r2SCAN+rVV10 run on Ca2LaAgTe4 [#10] finished: conduction-band effective mass along the [101] axis = 0.30 m_0, electron mass parallel to the b-axis = 0.31 m_0, conduction-band effective mass along the [10−1] axis = 7.5 m_0
r2SCAN+U shifted to the HSE06 gap run on Sr2YNi2GaO7 [#46] finished: photon energy at which the direct absorption coefficient reaches 1 μm⁻¹ = 3.57 eV, calculated optical absorption onset relative to Eg = 0.95 eV, photon energy at which the direct absorption coefficient reaches 10 μm⁻¹ = 4.76 eV, direct absorption coefficient at 589 nm = 0.00 per μm, ideal PCE at 0.5 μm absorber thickness (direct transitions only) = 1.2 %
r2SCAN+U run on Cu3ZnCr4O12 [#204] finished: enthalpy of formation = -1.55 eV per atom
DFT (r2SCAN) run on RbLiCN2 [#13] finished: energy separation ΔE to the next valence band = 0.22 eV